Q: What does RPBE on r2SCAN geometries give for an In_Ta center in TaN (P6̄2m, hexagonal) (the lowest of the inequivalent sites) (remark: not checked against measurements; may not be converged with the cell's size)?
A: The In impurity formation energy, referenced to bulk In and bulk Ta is 3.96 eV.

Task: estimate the RPBE on rescaled r2SCAN geometries result for the bound S–vacancy pair, with the vacancy on the Ni site, in Ni₃Si (Pm3̄m, cubic) (S next to 11 Ni and 1 Si, one Si atom moved from its own site to a site of Ni, including the vacancy's formation, S taken from H2S with release of H2, removed Ni referred to the pure element) (remark: not checked against measurements).
Answer: heat of solution without zero-point correction 2.55 eV and E_sol incl. r2SCAN ZPE 2.46 eV

Task: estimate the r2SCAN result for a Pdᵢ center in Ta₂C (P3̄m1, trigonal) (remark: not checked against measurements).
Answer: heat of solution of Pd from bulk palladium 5.88 eV

Task: estimate the optB86b-vdW on r2SCAN geometries result for a Cd_Si center in Ni₂Si (Pnma, orthorhombic) (remark: not checked against measurements).
Answer: Cd impurity formation energy, referenced to bulk Cd and bulk Si 2.03 eV

Q: What does PBEsol on r2SCAN geometries give for a Ti_Nb center in Nb₄N₃ (I4/mmm, tetragonal) (the lowest of the inequivalent sites) (remark: not checked against measurements)?
A: The Ti impurity formation energy, referenced to bulk Ti and bulk Nb is -1.15 eV.